crystal  space group  case  functional  remark  result
zinc-blende SiGe  F-43m  interstitial F next to interstitial O, an ordered alloy, charge +1  r2SCAN  such values missed their lab check; one k-point can split like atoms by about 0.3 eV  initial-state Ge 2p binding-energy shift from the perfect crystal (one atom 2.3 Å from the defect's centre) 1.30 eV; initial-state Ge 2p binding-energy shift from the perfect crystal (mean over 2 atoms 3.0 Å from the defect's centre) 0.04 eV; initial-state Ge 2p binding-energy shift from the perfect crystal (one atom 3.1 Å from the defect's centre) 0.52 eV; initial-state Ge 2p binding-energy shift from the perfect crystal (mean over 4 atoms 4.3 Å from the defect's centre) 0.32 eV
diamond-cubic Ge  -  S-vacancy complex (S_Ge–V_Ge), experimental lattice constants, q = -2  r2SCAN  such values missed their lab check; one k-point can split like atoms by about 0.3 eV  initial-state Ge 2p binding-energy shift from the perfect crystal (mean over 2 atoms 2.7 Å from the defect's centre, the lower in value of 2 sorts there) -0.98 eV; initial-state Ge 2p binding-energy shift from the perfect crystal (one atom 2.7 Å from the defect's centre, the higher in value of 2 sorts there) -0.87 eV; initial-state Ge 2p binding-energy shift from the perfect crystal (mean over 3 atoms 3.1 Å from the defect's centre) 0.41 eV; initial-state Ge 2p binding-energy shift from the perfect crystal (mean over 6 atoms 4.1 Å from the defect's centre) -0.56 eV; initial-state Ge 2p binding-energy shift from the perfect crystal (mean over 3 atoms 5.0 Å from the defect's centre) -0.60 eV